According to PBE, a (010)-oriented surface of UAl3Si (Cmmm) has an E_ads(Cl) from DFT-PBE of -1.68 eV, an OH adsorption energy (PBE) of -1.39 eV and an adsorption energy of Cl relative to that of OH (PBE) of -0.28 eV.